Simulation summary

Crystal & Case & Functional & Remark & log10(k$_f$/s⁻¹) at 200 °C & log10(k$_f$/s⁻¹) at 300 °C & log10(k$_f$/s⁻¹) at 400 °C \\
\hline
reaction Ru(acac)2(CO)2* → Ru(CH3C(O)CHC(CH2)O)(acac)(CO)2* + H* on Ru(0001) precovered with 5.0 H per nm² & 1.59 nm² cell, acac: acetylacetonate & harmonic transition-state theory on RPBE//rev-vdW-DF2 & the search may have missed a lower arrangement of the layer; may be too fast, as any rise to the separated fragments isn't counted; the reactant is unbound in this method, so this means little & 12.5 & 12.5 & 12.6 \\